Bi₂Ag₂O₂SSe [P4mm], antimony atom occupying a bismuth lattice site (site 2 of 2), substitution level 1/8 by vdW-DF2 (remark: doubtful: it includes the strain energy of another functional's geometry) => substitution energy 0.40 eV
Ba3Ti2O6 [I4/mmm], Sn substituting for Ti, 1 in 6 by DFT-r2SCAN => substitution energy 3.34 eV